DFT results

## monoclinic HfO2 (space group P21/c), Nb on Hf's site, net spin 0 μB at charge +1 and 1 μB at charge 0
HISS results
remark: such values missed their lab check
vertical emission energy if radiative (electron capture at charge +1): 1.43 eV
vertical photoionization energy (electron release from charge 0): 3.45 eV